First-principles data

| Compound | System | Theory | Remark | Activation energy of the vacancy hop relative to Ti's own (barrier difference less binding) [eV] |
|---|---|---|---|---|
| substitutional Ge on the Ti site in amorphous TiB2 | unweighted average over sites | r²SCAN | not checked against measurements; a learned potential made the glass; some hops end in hardly any well; other atoms move most in some hops; some hops differ from the host atom's; sites were chosen for an easy hop of the host's atom | -0.90 |